Simulation summary

Formula  Symmetry  Theory  Result
B₂Cs₂O₇Pu  C2/c  DFT (r2SCAN)  electron DOS mass m_de 9.7 m_0; effective density of states at the conduction band edge at 300 K 7.6e+20 cm^-3; energy of the next same-spin conduction band above the lowest conduction band 0.00 eV; energy separation to the opposite-spin conduction band minimum 0.45 eV; effective mass of a hole (m*_h) 6.1 m_0; hole DOS mass m_dh 5.2 m_0
CuGa₃Sc₃  C2/m  DFT (r2SCAN)  ρλ product along the least favorable axis 34.5 ×10⁻¹⁶ Ω m²
Au₅GaMg₄  P4/mmm  DFT (r2SCAN)  volume-normalized absorption cross section of a small nanosphere in water (400–700 nm) 7.8 μm²/μm³; volume-normalized absorption cross section of a small nanosphere in water (700–1350 nm) 2.0 μm²/μm³
HfTi2V  P4/mmm  DFT (r2SCAN)  mean local plus induced spin moment per V atom 3.26 Bohr magnetons
F₄ITl₅  C2/m  r2SCAN+rVV10  ΔE(VB1–VB2) 0.14 eV
Cl₆Cs₂NiRb  Fm3̄m  r2SCAN+U+rVV10  mean atomic volume 30.4 Å^3/atom
C₁₈H₃₄CoN₄O₁₄  P1̄  r2SCAN+rVV10 shifted to the HSE06 gap  long-wavelength limit of the optical refractive index n_∞ 1.60; high-frequency dielectric constant 2.54; refractive index at 589 nm 1.61; birefringence in the long-wavelength limit 0.244; optical anisotropy Δn (589 nm) 0.263; Abbe number V_d 45
ordered BaGa₁.₅Al₂.₅  P4̄m2  DFT (r2SCAN)  ε′(633 nm) 7.0; imaginary permittivity ε″ at 633 nm 33